DFT results

the reaction Mo((CH3)3CN)(NH2)* → Mo((CH3)3CN)(NH)* + H* on Mo/N-terminated β-Mo2N(001) | rev-vdW-DF2 (remark: this method puts whole depositions too far uphill; the program warned about an electronic state) | energy of reaction with all species adsorbed separately: -0.01 eV